Simulation summary

ordered Mg0.5Hg0.5Te [R3m] was studied in r2SCAN+rVV10, where its crystal density equals 5.85 g/cc, its formation energy with respect to competing phases equals 11 meV/atom and its cohesive energy per atom equals 2.48 eV per atom.

Within r²SCAN, Y2Mg7 [R3m] is found to have a crystal density of 2.51 g/cc, a formation energy with respect to competing phases of 91 meV/atom and a density of states at the Fermi energy of 0.76 per eV per atom.

Within r2SCAN+rVV10, CdIn2SiP4 [I-42m] is found to have a crystal density of 4.42 g/cc, a formation energy with respect to competing phases of 5 meV/atom and a cohesive energy per atom of 3.51 eV per atom.

In the lab, ZnTe (F-43m) shows a cohesive energy of 2.36 eV per atom. In the lab, ZnTe (cubic, F-43m) shows a density of 5.636 g/cm³ (single crystal, 298 K). Within r2SCAN+rVV10, wurtzite zinc telluride is found to have a crystal density of 5.70 g/cc, a formation energy with respect to competing phases of 6 meV/atom and a cohesive energy per atom of 2.62 eV per atom.

Within r²SCAN, BaCaLuSi2O2N2F5 [I-4] is found to have a crystal density of 5.11 g/cc, a formation energy with respect to competing phases of 265 meV/atom and a cohesive energy per atom of 5.74 eV per atom.

NiZrTe2 [P3m1] was studied in r²SCAN, where its crystal density equals 7.09 g/cc, its formation energy with respect to competing phases equals 86 meV/atom and its cohesive energy per atom equals 4.45 eV per atom.

CdP2O6N2H6 [P-3] was studied in r2SCAN+D4, where its crystal density equals 3.16 g/cc and its formation energy with respect to competing phases equals 18 meV/atom.

MgHf15C8N8 [P1] was studied in LDA, where its crystal density equals 13.09 g/cc, its formation energy with respect to competing phases equals 23 meV/atom and its density of states at the Fermi energy equals 0.17 per eV per atom.